Simulation summary

Formula & Space group & Functional & Result \\
\hline
half-Heusler TiRuSb & F-43m & DFT-r2SCAN & charge-current spin polarization P$_j$ (majority spin positive) -75 %; lowest intraband plasma frequency over all polarization directions 3.46 eV; largest plasma energy ħω_p along any direction 3.46 eV; ρ$_{0λ}$ 13.4 10⁻¹⁶ Ω m²; best-axis resistivity scaling figure of merit ρ$_0$ × λ 13.4 10⁻¹⁶ Ω m²; resistivity–mean free path product along the least favorable axis 13.4 10⁻¹⁶ Ω m² \\
Zn2GaTe3I & Cm & DFT-HSE06 & calculated band-gap energy 1.8 eV \\